DFT results

Within RPBE, B at the Σ5 (210)[001] symmetric tilt grain boundary in fcc Rh (one solute atom per 0.81 nm²) (remark: the same calculation in r2SCAN missed its lab check) is found to have a segregation energy from an interstitial site in bulk Rh (negative if bound) (most stable site) of -1.04 eV.
Within RPBE//rev-vdW-DF2, the reaction CH3NC* → CH2NC* + H* on Ru(0001) is found to have an activation barrier from the adsorbed reactant of 0.96 eV.
Within RPBE//r2SCAN+rVV10, a full inhibitor layer of butylsilane (bound by SiH3(nBu) → SiC4H11* + ½ H2) on TiN(100) (clean surface) (1.78 nm² cell, 5.6 molecules per nm²) (remark: r2SCAN+rVV10 missed its lab check on layers' densities and losses; its electronic state is in doubt; the full layer is unfavourable at 200 °C and 100 Pa) is found to have a mean reaction energy per molecule of 0.99 eV and a reaction energy of putting back the most weakly held molecule of 2.08 eV.
Within r2SCAN+rVV10, layered hexagonal (held flat) Al0.67Sc0.33N with La on 8.33% of the cation sites (clamped to the wurtzite phase's (0001) plane at -2% biaxial strain, one quasi-random Al28Sc16La4N48 cell) is found to have a mean Bader charge of Al of 2.50 e, a mean Bader charge of Sc of 1.84 e, a mean Bader charge of La of 1.71 e and a mean Bader charge of N of -2.21 e.
The reaction O-H* + HfI4 → O-HfI3* + HI at a full inhibitor layer of (dimethylamino)trimethylsilane (bound by SiMe3(NMe2) + H* → SiC3H9* + C2H7N; 2.5 per nm²), less one molecule per cell, on OH-terminated amorphous HfO2 (6.7 OH nm⁻²) (1.19 nm² cell) was studied in r2SCAN+rVV10 (remark: one patch of a glass that a learned potential made), where its Bader charge of the reacting O atom at the transition state equals -1.27 e, its Bader charge of the reacting H atom at the transition state equals 0.25 e, its Bader charge of the reacting Hf atom at the transition state equals 2.36 e and its Bader charge of the reacting I atom at the transition state equals -0.29 e.
Within HISS, F-doped amorphous In-Ga-O (one F_O, In:Ga = 1:1) (at an O site originally bonded to Ga at 1.84 Å, Ga at 1.84 Å, In at 2.18 Å, Fermi level at the conduction band minimum, against ½F2 and ½O2) (remark: a learned potential made the glass; not checked against measurements; one site in one model) is found to have a formation energy (charge +1) of 0.09 eV and a formation energy (charge -1) of 0.78 eV.
Within rev-vdW-DF2, the reaction SiIN(CH3)2* → N(CH3)2* + SiI* on Si-terminated NbSi2(10-12) (remark: not checked against measurements; a pose with a barely broken bond is lower) is found to have a reaction energy (each species adsorbed separately) of -0.36 eV.
Within optB88-vdW//r2SCAN+rVV10, the reaction [C2H3O2]* + HfCp2Cl2 → Cl* + [C2H3O2]Hf(C5H5)2Cl (HfCp2Cl2 = dichlorobis(cyclopentadienyl)hafnium) at a full inhibitor layer of acetic acid (bound by AcOH + OH* → C2H3O2* + H2O; 3.4 per nm²) on OH-terminated amorphous SiO2 (4.1 OH nm⁻²) (1.45 nm² cell) (remark: not checked against measurements; one patch of a glass that a learned potential made; the slab has a lower form) is found to have a reaction energy (from the separated reactants to the separated products) of 0.44 eV.
the gas-phase reaction WH2Cp2 → WHCp2 + H was studied in r2SCAN+rVV10//PBE0-D3(BJ) (remark: not checked against measurements), where its reaction enthalpy at 298 K equals 303.9 kJ/mol.
tetragonal (P42/nmc) Hf0.5Zr0.5O2 with Mg on 6.25% of the cation sites and compensating vacancies on 3.12% of the O sites (clamped to the polar phase's (001) plane at -2% biaxial strain, in its own lowest orientation, one quasi-random Hf15Zr15Mg2O62 cell) was studied in PBEsol (remark: not checked against measurements; the tetragonal cell is distorted, and is tetragonal only on average), where its mean optical permittivity equals 5.21.
the gas-phase reaction W(NtBu)2Et2 → W(NtBu)2HEt + C2H4 was studied in ωB97M-V//PBE0-D3(BJ) (remark: not checked against measurements), where its reaction enthalpy at 298 K equals 113.4 kJ/mol, its Gibbs energy of reaction at 298 K and 1 bar equals 68 kJ/mol, its Gibbs energy of reaction at 500 K and 1 bar equals 35 kJ/mol and its Gibbs energy of reaction at 700 K and 1 bar equals 3 kJ/mol.
The etch step (*Si)2(*SiCl)SiCl + H2O(g) → (*Si)2(*SiCl)Si(OH) + HCl(g) (H2O replacing Cl) on Si(100)(2×1) with two Cl atoms per dimer (one on each Si) (1.18 nm² cell) was studied in transition-state theory on HSE06-D3(BJ)//r2SCAN+rVV10 with a ωB97M-V cluster correction (remark: r2SCAN+rVV10 missed its lab check on barriers), where its log10 of the rate of crossing the barrier in s⁻¹ (from the gas at 1 Torr, per free site, 25 °C) equals -7.2, its log10 of the rate of crossing the barrier in s⁻¹ (from the gas at 1 Torr, per free site, 250 °C) equals -3.4, its log10 of the rate of crossing the barrier in s⁻¹ (from the gas at 1 Torr, per free site, 600 °C) equals -1.2, its log10 of the rate constant of crossing the barrier in s⁻¹ (from the adsorbed state, 25 °C) equals -1.7, its log10 of the rate constant of crossing the barrier in s⁻¹ (from the adsorbed state, 250 °C) equals 4.1 and its log10 of the rate constant of crossing the barrier in s⁻¹ (from the adsorbed state, 600 °C) equals 7.1.
A Ga atom (bonded to 5 O; to 4 O without the defect; 3.67 Å from the defect) at an O vacancy holding one H (charge +1; as H on metal; the missing O was bonded to 1 In and 3 Ga; nearest metals Ga at 2.1 Å, Ga at 2.1 Å, In at 2.2 Å, Ga at 2.4 Å and Ga at 3.2 Å) in amorphous ternary oxide containing indium and gallium in a mole ratio of 1 to 2 was studied in r2SCAN (remark: such values missed their lab check; a learned potential made the glass; the sign means little, as η is near 1), where its quadrupole coupling C_Q of ⁷¹Ga equals 15.0 MHz and its field-gradient asymmetry η equals 0.98.
Within r2SCAN+rVV10, the etch step (*Ge)GeF3 + HF(g) + HF(g) → *GeH + GeF4(g) + HF(g) (HF breaking the last Ge-Ge back bond, with a second HF as the proton's relay; once the site has reacted with 2 HF) on Ge(100)(2×1) with two H atoms per dimer (one on each Ge) (1.28 nm² cell) (remark: may include the relief of strain in an etched pit; other bonds change too) is found to have a zero-point correction to the reaction energy (from the separated reactants to the separated products) of -0.04 eV.
Within r2SCAN, a Zn atom (neighbours O at 1.82, 1.85 and 1.91 Å; nearest metal Zn at 2.94 Å; 3.29 Å from the defect) at an O vacancy (charge +2; the missing O was bonded to 3 In and 1 Zn; nearest metals Zn at 2.1 Å, In at 2.4 Å, In at 2.6 Å, In at 2.7 Å and Zn at 2.8 Å) in amorphous ternary oxide containing indium and zinc in a mole ratio of 1 to 1 (remark: not checked against measurements; a learned potential made the glass; without the cell's charged background, about 0.2 eV higher per unit of positive charge; with the core hole its sign may differ) is found to have an initial-state Zn 1s binding-energy shift (relative to its element's mean in the defect-free film) of 0.66 eV and an initial-state Zn 1s binding-energy shift (relative to the same atom without the defect) of 0.31 eV.
a Si dangling bond (backed by two Si and one Ge) near the interface of HfO2/SiO2 on Si0.75Ge0.25(001) strained to Si (0.5 Å into the Si0.75Ge0.25 from interface 1, the upper (001) face of Si0.75Ge0.25 against SiO2) was studied in r2SCAN (remark: one site in one model; the same calculation in HSE06 failed its lab check on Si and SiC), where its transition level above valence band of Si0.75Ge0.25 (0/-1) equals 0.34 eV.